Pt$_2$Pd (110) surface [I4/mmm], thickness t = 9.8 Å
functional: MS-B86bl
work function: 5.3 eV

Ti$_3$Sb (111) surface [Pm$\bar{3}$m], thickness t = 4.7 Å
functional: rMS-RPBEl
work function: 4.0 eV

Mn$_2$Rh$_3$Si (010) surface [Cmmm], thickness t = 12.6 Å
functional: r2SCAN
work function: 4.7 eV

Hf2N [Pnnm], (001) surface, 4.8 Å film
functional: HISS+SOC
work function: 3.5 eV

TiSnSSe$_3$, neutral vacancy on the S sublattice (3-fold site) in a sheet, 36 atoms per supercell
functional: PBEsol
remark: doubtful
work function: 5.4 eV

NiAgSe$_3$ (010) surface [C2/m], thickness t = 5.8 Å
functional: BEEF-vdW
work function: 5.5 eV

ScGeO (100) surface [P4/nmm], thickness t = 3.7 Å
functional: vdW-DF-C09
remark: doubtful
work function: 4.0 eV

AuCu2Zn, (100) film, about 8 Å thick, with Pd for the outermost Au
functional: vdW-DF-cx
work function: 4.3 eV

TiCu2Al [Fm-3m], (110) surface, 8.4 Å film
functional: LDA
work function: 4.8 eV

Mg$_2$YAg (110) surface [F$\bar{4}$3m], thickness t = 12.4 Å
functional: HSEsol+SOC
work function: 3.5 eV

BaScAu [P4/nmm], (100) surface, 12.0 Å film
functional: BEEF-vdW
work function: 2.8 eV

V$_3$W (110) surface [Fm$\bar{3}$m], thickness t = 10.6 Å
functional: HSE06
work function: 4.9 eV

Ba$_4$IrCuZn$_2$ (11$\bar{2}$0) surface [P$\bar{6}$m2], thickness t = 4.4 Å
functional: PBEsol
work function: 2.5 eV

FePdSb4 [P21/c], (010) surface, 6.4 Å film
functional: WC
remark: doubtful: the cells may differ in a second way, such as a distortion that only some of them made, so their differences needn't come from the stated change
work function: 4.4 eV

HfVGe (001) surface [P4/nmm], thickness t = 14.4 Å
functional: HSE06
work function: 2.6 eV

Sr$_4$AuGa (110) surface [P4/mmm], thickness t = 10.9 Å
functional: PBEsol
work function: 2.7 eV